First-principles data

1. amorphous Y2Si2O7, reaction Si-O + HF → Si-F + H-O of one molecule with one Si-O bond, at one 1.64 Å bond picked for a low transition state, with the attacked Si bonded to 4 O, and the leaving O to 1 Si and 2 Y at angles of 106° and 147° to the bond: r2SCAN+rVV10 (remark: a learned potential made the glass; other bonds change too; the molecule splits at another bond first) ZPE correction to ΔE_rxn (relative to the separated gas molecule and glass) 0.11 eV
2. RuO2(110) surface without adsorbates, reaction AlMe3 → AlMe2* + Me* (dissociative adsorption), 1.18 nm² supercell: r2SCAN+rVV10 (remark: r2SCAN+rVV10's magnetism here may be an artefact) ZPE(product) − ZPE(separated reactants) 0.05 eV
3. Ta(110) with 0.8 F per nm² on its terrace, etch step *TaF2 + *F → TaF3(g) (the Ta is an adatom, and takes F from the terrace), 1.23 nm² cell: r2SCAN+rVV10 (remark: a structure isn't fully relaxed) zero-point correction to the reaction energy to the separated products -0.04 eV
4. (111) surface of germanium with every outermost atom terminated by a single hydrogen atom, etch step (*Ge)GeF3 + HF(g) + NH3(g) → *GeH + GeF4(g) + NH3(g) (HF breaking the last Ge-Ge back bond, with NH3 as the proton's relay; once the site has reacted with 2 HF), cell area 1.25 nm²: r2SCAN+rVV10 (remark: may include the relief of strain in an etched pit) ZPE contribution to the overall reaction energy (reactants and products both separated) 0.00 eV
5. AlN(10-10), with one NH2 on each top Al and one H on each top N, etch step *Al + *NH2 + HCl(g) → *Al-Cl + NH3(g) (HCl turning NH2 into NH3; once the site has reacted with 1 HCl), 0.93 nm² cell: r2SCAN+rVV10 (remark: includes the relief of any strain from the step before) ZPE contribution to the overall reaction energy (reactants and products both separated) -0.01 eV
6. bare hex-La2O3(0001), etch step *La + *OH + HF(g) → *La-F + H2O(g) (HF turning OH into H2O; once the site has reacted with 1 HF), cell area 1.20 nm²: r2SCAN+rVV10 ZPE contribution to the overall reaction energy (reactants and products both separated) 0.01 eV
7. Ga2O3 glass, reaction Ga-O + HF → Ga-F + H-O of one molecule with one Ga-O bond, at one Ga–O–Ga linkage of 140°, 1.78 Å breaking bond selected for a low-energy final state, target Ga bonded to 4 O, leaving O to 2 Ga: r2SCAN+rVV10 (remark: a learned potential made the glass; other bonds change too; the molecule falls apart with no barrier; the attacked bond doesn't fully break) ZPE correction to ΔE_rxn (relative to the separated gas molecule and glass) 0.12 eV
8. H12Si108 model of a-Si:H with 10% H, reaction Si-Si + CH3OH → Si-OCH3 + H-Si of one molecule with one Si-Si bond, chosen typical bond 2.29 Å, attacked Si 2×H + 2×Si, leaving Si 4×Si at 101°, 103°, 132° to the bond: r2SCAN+rVV10 (remark: a learned potential made the glass; other bonds change too; some cells of the glass have a lower form; the attacked bond doesn't fully break) ZPE correction to ΔE_rxn (relative to the separated gas molecule and glass) -0.02 eV